DFT results

Ta3CoB5 (P-62m) by DFT-r2SCAN => maximum atomic magnetic moment μ_max 0.39 μ_B, magnetisation μ_0M 0.00 T, magnitude of the spin polarization at the Fermi level 0.00 %, FM stabilisation energy against the most favourable competing order -8 meV per magnetic atom
HfTi₃Fe₄Sb₄ (Pm, #6) by DFT-r2SCAN => maximum atomic magnetic moment μ_max 2.24 μ_B, magnetisation μ_0M 0.00 T, magnitude of the spin polarization at the Fermi level 4 %, FM stabilisation energy against the most favourable competing order -53 meV per magnetic atom